Computed values

We ran r²SCAN+rVV10 on SiH2Cl2 adsorbed on clean Si0.5Ge0.5(100)-p(2×2) with buckled dimers (1.22 nm² cell) (remark: a lower, reacted state exists; one random arrangement of the alloy) and found that its minimum Cl(molecule)–Si(surface) distance is 2.91 Å. We ran r²SCAN-D4/SMD//B3LYP-D4 with no outer waters on the aqueous conversion of [Cu(C7H5O2)(H2O)2] (T-shaped, singlet, ligand bound by 1 carboxyl O) to [Cu(C7H5O2)(H2O)3] (seesaw, singlet, ligand bound by 1 carboxyl O) (balanced by liquid water; ligand, in any protonation state: benzoate) (remark: not checked against measurements) and found that its standard free energy change ΔG° at 25 °C is 4.8 kJ mol⁻¹. We ran optB88-vdW//rev-vdW-DF2 on SiF4 adsorbed on the Ni/Si termination of NiSi(111) (remark: the same calculation in rev-vdW-DF2 missed its lab check) and found that its ΔE_ads (negative for stable adsorption) is -0.30 eV and its formation energy referenced to gas-phase HF, SiH4 and H2 is -5.66 eV. We ran ωB97M-V//ωB97X-D3(BJ) on the gas-phase dissociative ionization e⁻ + ZnMe2(NHMe2) → ZnMe2⁺ + HNMe2 + 2 e⁻ (remark: not checked against measurements) and found that its 0 K thermochemical limit for the reaction is 9.42 eV. We ran hybrid DFT (HSE06) on the tetragonal polymorph of ZrO2 (P42/nmc) with germanium replacing 3.12% of the host cations (stress-free, one quasi-random Zr31GeO64 cell) (remark: not checked against measurements) and found that its mean electronic dielectric constant is 4.72. We ran r²SCAN + a Boltzmann size-effect model on ScRh3 (Pm-3m, #221) ((110) top surface, current along [001], single crystal with fully diffuse surfaces) (remark: not checked against measurements; its bulk resistivity comes from a calculation that missed its lab check) and found that its line resistivity at 295 K (5 nm CD, aspect ratio 1) is 31.2 micro-ohm cm, its line resistivity at 295 K (10 nm CD, aspect ratio 1) is 22.5 micro-ohm cm and its line resistivity at 295 K (20 nm CD, aspect ratio 1) is 18.2 micro-ohm cm. We ran hybrid DFT (HSE06) on an O vacancy near the interface of amorphous Al2O3 on bixbyite In2O3(001) (1.9 Å into the amorphous Al2O3 from interface 2, at a site bonded to 3 Al) (remark: one site in one model; one charge is only metastable; a lower structure may be missing; this method missed its lab check) and found that its thermodynamic transition level ε(+2/0) relative to the valence band maximum of amorphous Al2O3 is 4.07 eV and its energy from the +2/0 transition level up to the amorphous Al2O3 CBM is 1.37 eV. When an O atom (bonded to 1 In and 3 Zn; 3.97 Å from the defect) at an O vacancy holding one H (charge +1; as H on metal; the missing O was bonded to 1 Ga and 3 Zn; nearest metals Ga at 1.7 Å, Zn at 1.9 Å, Zn at 2.5 Å, Zn at 2.6 Å and Zn at 3.2 Å) in amorphous In-Ga-Zn oxide (In:Ga:Zn = 1:1:4) is calculated with LAK on r²SCAN geometries (remark: such values missed their lab check; a learned potential made the glass; includes a lasting rearrangement of the glass), the C_Q (e²qQ/h) of ¹⁷O is 1.81 MHz. We ran PBEsol on HSE06 geometries on a vacancy–C defect pair (Vac_O–C_O) in m-ZrO2 (charge +1, spin 1/2, on the O site with 4 Zr at a mean 2.21 Å and the O site with 3 Zr at a mean 2.09 Å, about C1 symmetry, nucleus: O with 4 Zr at 2.16 to 2.27 Å, 2.62 Å from the atom with the most spin) (remark: this charge is never the stable one) and found that its isotropic hyperfine parameter a for ¹⁷O is -18.1 MHz, its A_dip(¹⁷O) (A∥ = A_iso + 2A_dip) is -10.0 MHz and its Voronoi spin population of the atom is 0.068 electrons. When the reaction Ru(acac)2(CO)2 → Ru(acac)(CO)2* + acac* (with further changes of bonds; Ru(acac)2(CO)2 = bis(acetylacetonato)dicarbonylruthenium) on pristine C54-TiSi2(001) (1.57 nm² cell, gas at 10 Pa) is calculated with transition-state theory on optB88-vdW//r²SCAN+rVV10 (remark: r2SCAN+rVV10 missed its lab check on sticking probabilities; a higher saddle may lie on the way; a lower, reacted state exists; crowded by its periodic images; includes a rearrangement of the surface; its electronic state is in doubt; other bonds change too; the adsorbed molecule has a nearly broken bond; the product can fall back, so it assumes a further step that takes 1 s; the slab has a lower form), the log10 of the net rate per site in s⁻¹ at 150 °C, for this reaction in the absence of competing ones is -0.7, the log10 of the net rate per site in s⁻¹ at 250 °C, for this reaction in the absence of competing ones is -0.4, the log10 of the net rate per site in s⁻¹ at 350 °C, for this reaction in the absence of competing ones is -0.3 and the log10 of the net rate per site in s⁻¹ at 450 °C, for this reaction in the absence of competing ones is -0.1. We ran DFT-PBEsol on Er-doped anatase TiO2 with 1 Er on the Ti sublattice and 1 H at interstitial sites per 8 f.u. (lowest arrangement found, stress-free, space group P1, the ideal anatase cell's axes a ≤ b) (remark: the same calculation in r2SCAN+rVV10 missed its lab check; functionals disagree on whether it's polar; the cell is polar, so this may be a frozen ferroelectric's response) and found that its soft-mode frequency along the a axis is 216 1/cm, its soft phonon frequency for polarization along b is 47 1/cm, its soft phonon frequency for polarization along c is 265 1/cm, its fraction of the a-axis ionic permittivity due to the soft mode is 0.12, its soft-mode fraction of the ionic dielectric tensor component ε_ion,bb is 0.24 and its fraction of the c-axis ionic permittivity due to the soft mode is 0.14. We ran r²SCAN + a Boltzmann size-effect model on V3B4 (Immm, #71) ((001) top surface, current along [100], single crystal with fully diffuse surfaces) (remark: not checked against measurements; its bulk resistivity comes from a calculation that missed its lab check) and found that its ρ_film (5 nm, 295 K) is 14.4 micro-ohm cm, its ρ_film (10 nm, 295 K) is 11.6 micro-ohm cm and its ρ_film (20 nm, 295 K) is 10.1 micro-ohm cm. When the gas-phase ion-pair formation e⁻ + OsBr2 → OsBr⁺ + Br⁻ + e⁻ is calculated with CCSD(T)//ωB97X-D3(BJ) (remark: not checked against measurements), the 0 K thermochemical limit for the reaction is 8.72 eV. When the reaction Si-H + HBr → Si-Br + H2 of one molecule with one Si-H bond in hydrogenated amorphous silicon carbon nitride (SiCN:H) with 39 at.% H (model composition Si36N22C28H54) (at one 1.5 Å bond picked for a low transition state, with the attacked Si bonded to 1 H, 1 N and 2 C, and the leaving H to 1 Si) is calculated with PBE0-D3(BJ) on r²SCAN+rVV10 geometries (remark: the glass is a bond-switching model), the calculated Γ-point band gap of the cell before the molecule is introduced is 5.46 eV, the calculated supercell band gap at Γ with the unreacted molecule nearby is 5.51 eV and the calculated product-state energy gap of the cell at the Gamma point is 5.45 eV. When the [3-31]-oriented step edge on the (110) face of WSi2 (C11b structure, unreconstructed, one layer high, from the vicinal (3 2 -3) surface with terraces 5.7 Å wide) is calculated with DFT-PBEsol, the drop in ledge energy per repeat length on geometry optimization is 274 meV, the number of missing neighbors within 3.13 Å per step period, in excess of those of the terraces is 6, the translational period parallel to the ledge is 7.84 Å and the h_step is 2.27 Å. We ran r²SCAN+rVV10 on rescaled r²SCAN geometries on O hopping between interstitial positions in Ti5Si3 (P63/mcm, #193) (remark: not checked against measurements) and found that its migration energy for three-dimensional diffusion excluding zero-point energy is 4.87 eV and its 3D diffusion barrier with r2SCAN zero-point correction is 4.86 eV.